Calculated properties

reaction MeCpH* → (MeCp)* + H* on Rh(111), MeCpH: 1-methylcyclopentadiene
functional: r²SCAN+rVV10//rev-vdW-DF2
remark: the same calculation in rev-vdW-DF2 missed its lab check; the slab's lower magnetic state isn't used
Ea from the adsorbed reactant: 0.28 eV
Ea,app (from the gas-phase reactant): -2.49 eV

the reaction CH3CCHC* → CH3C* + CHC* on Ni/Si-terminated NiSi(111)
functional: RPBE//rev-vdW-DF2
Ea from the adsorbed reactant: 2.15 eV

NHN* → NH* + N* on Mo(110)
functional: RPBE//rev-vdW-DF2
Ea from the adsorbed reactant: 0.33 eV

cleavage of adsorbed SiH2OCH(CH3)2 into adsorbed SiHOCH(CH3)2 and one H adatom on the Si-terminated (021) face of TiSi2 in the C49 structure (lattice constants ordered a < c < b)
functional: rev-vdW-DF2
remark: this method missed its lab check
Ea from the adsorbed reactant: 0.47 eV

surface reaction cyclo[CH2CH2CH2CH2CH2CH](ads) → cyclo[CH2CH2CH2CH2CHCH](ads) + H(ads) on Cu(111)
functional: r²SCAN+rVV10//rev-vdW-DF2
remark: the same calculation in rev-vdW-DF2 missed its lab check
Ea from the adsorbed reactant: 0.77 eV

reaction Ru(cyclo[C(CH(CH3)2)CHCHC(CH2)CHCH])(chd)* → Ru(chd)* + cyclo[C(CH(CH3)2)CHCHC(CH2)CHCH]* on Ru(0001), chd: 1,3-cyclohexadiene
functional: rev-vdW-DF2
remark: this method missed its lab check
Ea from the adsorbed reactant: 0.73 eV

the reaction CNH2* → NH2* + C* on Co(0001)
functional: RPBE//rev-vdW-DF2
Ea from the adsorbed reactant: 1.82 eV

the reaction WO2Cl2* → WOCl2* + O* on Si-terminated tetragonal WSi2(112)
functional: rev-vdW-DF2
remark: this method missed its lab check; an earlier saddle may be higher; it probably has a faster way to split
Ea from the adsorbed reactant: 1.09 eV
Ea,app (from the gas-phase reactant): -1.85 eV

reaction acac* → CH3C(CH)O* + CH3CO* on Ir(211), acac: acetylacetonate
functional: RPBE//rev-vdW-DF2
Ea from the adsorbed reactant: 0.66 eV

the reaction CN* → C* + N* on Ni-terminated δ-Ni2Si(100) (axes b < a < c)
functional: optB88-vdW//rev-vdW-DF2
remark: the same calculation in rev-vdW-DF2 missed its lab check; the surface itself rearranges; a much lower path may exist
Ea from the adsorbed reactant: 2.81 eV

the reaction SiCl2OCH3* → SiClOCH3* + Cl* on Si-terminated NbSi2(10-12)
functional: optB88-vdW//rev-vdW-DF2
remark: the same calculation in rev-vdW-DF2 missed its lab check; the surface itself rearranges
Ea from the adsorbed reactant: 0.39 eV

the reaction HN(CH3)2* → N(CH3)2* + H* on Si-terminated tetragonal MoSi2(112) precovered with 2.4 N(CH3)2 per nm², 1.24 nm² cell
functional: RPBE//rev-vdW-DF2
Ea from the adsorbed reactant: 1.17 eV
ETS − E(separately adsorbed products): 1.41 eV
transition-state destabilization relative to the clean surface, both energies referenced to the gas (positive = less stable): 0.51 eV

CH3C(O)CHCCH2(ads) → CH3CCHCCH2(ads) + O(ads) on Si-terminated PtSi(011) (axes b < a < c)
functional: rev-vdW-DF2
remark: this method missed its lab check
Ea from the adsorbed reactant: 1.32 eV
Ea,app (from the gas-phase reactant): -1.98 eV

Ta(CH3CH(CH2)CH3)Br4* → Ta(CH3C(CH2)CH3)Br4* + H* on the Al-terminated Al3Ta(110) surface
functional: RPBE//rev-vdW-DF2
remark: the barrier may be too low, as DFT didn't follow the whole path
Ea from the adsorbed reactant: 1.96 eV

step Cu(CH3N(CH3)CH2CH(CH2)O)* → Cu* + CH3N(CH3)CH2CH(CH2)O* on the Al-terminated θ-CuAl2(001) surface
functional: RPBE//rev-vdW-DF2
Ea from the adsorbed reactant: 0.63 eV

reaction Mo((CH3)3CN)(NH2)* → Mo((CH3)3CN)(NH)* + H* on Mo/N-terminated β-Mo2N(001)
functional: r²SCAN+rVV10//rev-vdW-DF2
remark: the same calculation in rev-vdW-DF2 missed its lab check; the program warned about an electronic state
Ea from the adsorbed reactant: 1.21 eV